Hg4SSeTe2 [Amm2] / DFT-r2SCAN / E_form: -0.19 eV atom⁻¹
SrGe2Br5Cl [Cm] / DFT-r2SCAN (remark: doubtful: it includes the strain energy of another functional's geometry) / E_form: -1.30 eV atom⁻¹
HfTi2NbN4 [Pmm2] / RPA@r2SCAN / E_form: -1.54 eV atom⁻¹
K2CaCd2Te4 [C2/m] / MACE-MPA-0 (machine-learned potential) / E_form: -0.97 eV atom⁻¹
MgZnSi2Sb2P2 [C2] / rVV10 (remark: doubtful: it includes the strain energy of another functional's geometry) / E_form: -0.12 eV atom⁻¹
PtNi3O6 [R3] / DFT-PBEsol / E_form: -0.73 eV atom⁻¹
Ba2SiF8 [C2/m] / DFT-PBEsol / E_form: -3.62 eV atom⁻¹
SrTa2S6 [P-31m] / DFT-HSE06 / E_form: -1.28 eV atom⁻¹